formula & symmetry & system & method & remark & result \\
\hline
ordered Ti5Ta0.5Nb0.5 & C2/m & +1.2% isotropic strain within the (001) plane & r2SCAN & - & longest center-to-vertex distance in the Ta coordination polyhedron 2.926 angstrom; perpendicular strain ε_⊥ along the (001) normal -2.034 % \\
C4Cl4S3 & P-1 & - & HISS+SOC & doubtful & m_h* (harmonic average over directions) 2.396 m₀ \\